Calculated properties

compound & symmetry & case & method & remark & result \\
\hline
GeCrTe3 & R-3, #148 & free-standing 2D crystal, 2 layers & r²SCAN+D3(BJ) & - & average distance from each atom to its closest neighbor 2.584 Å; thickness between the outermost atoms 10.41 Å; mean interlayer distance 6.940 Å \\
ordered PbSe0.2Te0.8 & R-3m, #166 & (11-20) surface, 9.0 Å film & DFT (PBEsol) & - & average distance from each atom to its closest neighbor 2.988 Å; geometric slab thickness excluding atomic radii 7.172 Å; closest atom–atom distance 2.857 Å \\
SnGeSi2O8 & P1, #1 & - & SCAN & doubtful: it includes the strain energy of another functional's geometry & E_f -2.3 eV atom⁻¹ \\
AlBN2 & P3m1, #156 & (11-20) surface, 5.7 Å film & DFT (PBEsol) & - & average distance from each atom to its closest neighbor 1.547 Å; geometric slab thickness excluding atomic radii 4.651 Å; closest atom–atom distance 1.447 Å \\
InAlPAs & R3m & - & HSE06 hybrid DFT & - & computed E_gap 1.4 eV \\
Hf4SeS3Te4 & P3m1, #156 & - & PBE+D3(BJ) & - & a-axis length 7.499 Å; unit cell dimension c 6.289 Å; volumetric mass density 7.588 g/cm^3; average distance from each atom to its closest neighbor 2.657 Å; mean interlayer distance 6.288 Å \\
tetragonal FeTe & - & free-standing 2D crystal, 4 layers & PBE+D2 & - & net spin moment 1.1 μ_B/atom \\
SrPd2As2 & I4/mmm, #139 & Ge_As center, 1 in 10 & r2SCAN meta-GGA & - & substitutional energy 0.2 eV \\
NaHS & P2_1/m, #11 & (001) surface, 11.6 Å film & HSE06 hybrid DFT & - & electron affinity 1.6 eV \\
In3AlGa2P3As3 & Cm, #8 & (010) surface, 12.2 Å film & HSE06@PBE & - & computed lowest direct bandgap 1.801 eV \\
D03-type AlV3 & - & - & DFT (PBEsol) & - & N(E) within ~0.4 eV of EF 1.148 states/eV per atom \\
ordered Hf0.5Zr0.5N & P-6m2, #187 & (11-20) surface, 7.9 Å film & DFT (PBEsol) & - & vacuum work function 3.9 eV \\
W2MoS5Se & Cm, #8 & free-standing 2D crystal, 1 layer & HSE06@PBE & doubtful & VBM depth below vacuum 6.0 eV \\
ordered GaP0.8Sb0.2 & Imm2, #44 & (100) surface, 4.0 Å film & DFT (PBEsol) & - & electron affinity 3.6 eV \\
HfSnO4 & Cmmm, #65 & Bi_Sn center, under +1.6% of biaxial strain in the (100) plane ({110} on the underlying tetragonal axes), 1 in 4 & DFT (PBE) & - & a-axis length 6.915 Å; b-axis lattice constant 7.008 Å; unit cell dimension c 3.274 Å; average distance from the dopant site to its 6 nearest neighbors 2.237 Å; change in average atomic volume 1.559 % \\
HfW5N6 & P-31m, #162 & - & DFT (PBE) & - & average volume per atom 10 Å3/atom \\
Ti4CrWN6 & C2/m, #12 & - & PET-OMat-S (machine-learned potential) & - & E_f -1.2 eV atom⁻¹ \\
AlGa5Te5Se & - & sheet & HSE06 hybrid DFT & - & VBM depth below vacuum 5.7 eV \\
In2Al5 & C2/m & (100) surface, 4.5 Å film & DFT-LDA & doubtful & N(E) within ~0.2 eV of EF 0.550 states/eV per atom \\
MnCoF4 & Cmmm, #65 & (100) surface, 10.1 Å film & DFT (PBEsol) & not the ground state & average distance from each atom to its closest neighbor 2.013 Å; geometric slab thickness excluding atomic radii 9.127 Å; closest atom–atom distance 1.978 Å \\
Hf3ZrCN & Amm2, #38 & (010) surface, 11.3 Å film & DFT (PBE) & - & vacuum work function 2.8 eV \\
IrGe & Pnma, #62 & (010) surface, 7.1 Å film & r²SCAN+SOC & doubtful: it includes the strain energy of another functional's geometry & surface formation energy 1.7 J m-2 \\
Na3AgGe2S6 & P1, #1 & - & rSCAN & doubtful: it includes the strain energy of another functional's geometry & mixing energy relative to Ag2GeS3 and Na2GeS3 in the Cmc21 structure 10.37 meV/atom \\
Pd2PtCo3O6 & C2/m, #12 & - & DFT (PBEsol) & - & computed E_gap 0.0 eV \\